Simulation summary

* α-quartz SiO2(10-10), vicinal silanol density 7.6 nm⁻², band of the O-H stretch of hydrogen-bonded OH bonded to Si (3 modes per cell) at the reacting site before the step O-H* + HfCl4 → O-HfCl3* + HCl, 1.3 nm² cell: r²SCAN+rVV10 average length of the stretching bonds 0.981 Å, Cartesian interatomic force constant along the bond 40.5 eV/Å², hydrogen-bonding distance r(H···O) 1.74 Å